Computed values

| formula | space group | case | functional | distance between Si and its 3 nearest N neighbours [Å] | distance between Si and its 3 nearest Al neighbours [Å] | 4th to 6th shortest Si–Al interatomic distance [Å] |
|---|---|---|---|---|---|---|
| wurtzite AlN | P63mc | interstitial Si, charge +2 | hybrid DFT (HSE06) | 1.79 | 2.38 | 2.41 |